Simulation summary

Q: What does DFT-r2SCAN give for Zn₄In₂Ga₅ [C2/m]?
A: The intraband plasma frequency is 5.92 eV, the r.m.s. Fermi speed is 8.58 ×10⁵ m/s, the λ × ρ_0 is 13.1 ×10⁻¹⁶ Ω m², the ħω_p,min is 5.54 eV, the maximum plasma energy ħω_p is 6.46 eV and the resistivity scaling figure of merit ρλ for the best axis is 11.8 ×10⁻¹⁶ Ω m².

Task: estimate the DFT-r2SCAN result for CrB-type LuGa.
Answer: intraband plasma frequency 3.79 eV, r.m.s. Fermi speed 4.76 ×10⁵ m/s, λ × ρ_0 17.2 ×10⁻¹⁶ Ω m², ħω_p,min 3.15 eV, maximum plasma energy ħω_p 4.29 eV and resistivity scaling figure of merit ρλ for the best axis 13.4 ×10⁻¹⁶ Ω m²